First-principles data

compound, symmetry, theory, mass density [g/cm³], ΔE vs. competing phases [meV atom⁻¹], cohesive energy (E_coh) [eV/atom], density of states at the Fermi level [per eV per atom]
hexagonal FeNiP, P-62m, PBE, 7.32, 5, 4.88, 0.48